{"formula": "In4AlP3As2", "sg": "Imm2", "xc": "r2SCAN", "V/N [Å³/atom]": 26}
{"formula": "tetragonal ordered Mg0.4Hg0.4Zn0.2Te", "sg": "I-4m2", "case": "-1% equibiaxial strain in (001)", "xc": "OFR2", "V/N [Å³/atom]": 32}
{"formula": "hexagonal Al3Ir", "sg": "P63/mmc", "xc": "rSCAN", "V/N [Å³/atom]": 15}
{"formula": "Rb3NbCO8", "sg": "Cm", "xc": "PET-MAD-S 1.6 (machine-learned potential)", "V/N [Å³/atom]": 17}
{"formula": "tetragonal Al3Co4Ru", "sg": "P4mm", "xc": "PET-OMat-S (machine-learned potential)", "V/N [Å³/atom]": 12}
{"formula": "cubic cesium metatantalate", "sg": "Pm-3m", "xc": "LDA", "V/N [Å³/atom]": 13}
{"formula": "hexagonal AuGaSc", "sg": "P-6m2", "xc": "r2SCAN", "V/N [Å³/atom]": 18}
{"formula": "rhombohedral IrNi3Ti4", "sg": "R-3m", "case": "-0.8% equibiaxial strain in (0001)", "xc": "PET-OMat-S (machine-learned potential)", "V/N [Å³/atom]": 14}